Computed values

1. Ir4Hg3Si in I4/mmm: optB88-vdW volume 17 Å3/atom